First-principles data

crystal	space group	case	functional	remark	result
Ba2MgGe2O7	P-421m	Al on Ge's site	HSE06	-	transition level above valence band (+1/0) 1.06 eV; transition level below conduction band (+1/0) 4.45 eV; transition level above valence band (0/-1) 1.45 eV; transition level below conduction band (0/-1) 4.07 eV
wurtzite-derived MgGeN$_2$	-	N vacancy, Wyckoff site 4a, x = 0.1, y = 0.14, z = 0.41	r2SCAN with HSE06 band edges	-	transition level above valence band (+3/+2) 0.42 eV; transition level below conduction band (+3/+2) 3.72 eV; transition level above valence band (+2/+1) 0.52 eV; transition level below conduction band (+2/+1) 3.62 eV; transition level above valence band (+1/0) 2.77 eV; transition level below conduction band (+1/0) 1.38 eV
La$_2$(SeO$_3$)$_3$	Pnma	F-for-O substitution, multiplicity 4, Wyckoff letter c, fractional position 0.16, 0.25, 0.07	DD-RSH-CAM	-	transition level above valence band (+1/0) 3.11 eV; transition level below conduction band (+1/0) 3.46 eV; transition level above valence band (0/-1) 3.58 eV; transition level below conduction band (0/-1) 2.99 eV
chalcopyrite CuGaSe$_2$	-	Cu on the Ga site	HSE06	further charges may be stable	transition level above valence band (-1/-2) 0.80 eV; transition level below conduction band (-1/-2) 0.62 eV